Calculated properties

r²SCAN shifted to the HSE06 gap predicts that chalcopyrite silver gallium sulfide has a calculated onset above band gap of 0.13 eV, an onset of direct absorption at 10 per μm of 3.53 eV, a direct absorption at 589 nm of 0.00 per μm and an efficiency of an ideal solar cell 0.5 μm thick by direct absorption of 14.2 %.
r²SCAN+rVV10 shifted to the HSE06 gap gives Li2Sr2UTe5 in C2/m a calculated onset above band gap of 0.43 eV, an onset of direct absorption at 10 per μm of 2.16 eV, a direct absorption at 589 nm of 5.6 per μm and an efficiency of an ideal solar cell 0.5 μm thick by direct absorption of 18.5 %.
r²SCAN shifted to the HSE06 gap gives monoclinic F<sub>6</sub>NbPb in C2/m, no. 12 a calculated onset above band gap of 0.17 eV, an onset of direct absorption at 10 per μm of 7.96 eV, a direct absorption at 589 nm of 0.00 per μm and an efficiency of an ideal solar cell 0.5 μm thick by direct absorption of 4.1 %.
r²SCAN+rVV10 shifted to the HSE06 gap gives Cs2CuBr2Cl2 in Cmce a calculated onset above band gap of 0.25 eV, an onset of direct absorption at 10 per μm of 2.78 eV, a direct absorption at 589 nm of 0.00 per μm and an efficiency of an ideal solar cell 0.5 μm thick by direct absorption of 6.9 %.
r²SCAN+rVV10 shifted to the HSE06 gap gives monoclinic I<sub>2</sub>NbSeTe in C2/m, no. 12 a calculated onset above band gap of 0.37 eV, an onset of direct absorption at 10 per μm of 2.58 eV, a direct absorption at 589 nm of 5.7 per μm and an efficiency of an ideal solar cell 0.5 μm thick by direct absorption of 21.0 %.
r²SCAN+U shifted to the HSE06 gap gives monoclinic Ba<sub>4</sub>CaCu<sub>2</sub>F<sub>28</sub>Fe<sub>4</sub> in C2, no. 5 a calculated onset above band gap of 0.01 eV, an onset of direct absorption at 10 per μm of 2.03 eV, a direct absorption at 589 nm of 12 per μm and an efficiency of an ideal solar cell 0.5 μm thick by direct absorption of 18.6 %.
r²SCAN shifted to the HSE06 gap gives Na2PbOsO6 in C2/m a calculated onset above band gap of 0.21 eV, an onset of direct absorption at 10 per μm of 0.91 eV, a direct absorption at 589 nm of 10 per μm and an efficiency of an ideal solar cell 0.5 μm thick by direct absorption of 11.8 %.
r²SCAN shifted to the HSE06 gap predicts that orthorhombic ordered Sr<sub>1.5</sub>Ca<sub>0.5</sub>Ge in Ibam, no. 72 has a calculated onset above band gap of 0.24 eV, an onset of direct absorption at 10 per μm of 1.36 eV, a direct absorption at 589 nm of 49 per μm and an efficiency of an ideal solar cell 0.5 μm thick by direct absorption of 21.5 %.